Calculated properties

Calculations on spinel MnO2 with r2SCAN meta-GGA (remark: doubtful: it includes the strain energy of another functional's geometry) yield a formation energy per atom of -1.93 eV per atom. Measurements on MnO2 (pyrolusite, P42/mnm) find a formation enthalpy of -520.03 kJ/mol (298 K).
With DFT-LDA, we obtain for trigonal AlBNP (No. 156) a formation energy per atom of -0.52 eV per atom.
With MACE-MPA-0 (machine-learned potential), we obtain for CrB-type PtTh a formation energy per atom of -1.21 eV per atom.
Calculations on trigonal ordered In0.125Ga0.875Se (No. 156) with PBE+D3(BJ) yield a formation energy per atom of -0.55 eV per atom.
Calculations on orthorhombic Ag2S (No. 63) (relaxed from Cmc2_1) with MACE-MPA-0+D3(BJ) (machine-learned potential) (remark: doubtful: it relaxed to a cell whose proportions differ from the given one's by over 8%) yield a formation energy per atom of -0.07 eV per atom. In the lab, Ag2S (α, orthorhombic, P21/c) shows a formation enthalpy of -32.6 kJ/mol (298 K).
Calculations on hexagonal BN (No. 187) with rev-vdW-DF2 yield a formation energy per atom of 1.17 eV per atom. Experiment gives BN (phase not stated) a formation enthalpy of -60.7 kcal/mol (powder, 298 K, combustion calorimetry).
Calculations on HfZr2TiO8 (Amm2) with LAK (remark: doubtful: it includes the strain energy of another functional's geometry) yield a formation energy per atom of -3.66 eV per atom.
Calculations on HfNiGe (F-43m) with MACE-MPA-0 (machine-learned potential) yield a formation energy per atom of -0.72 eV per atom.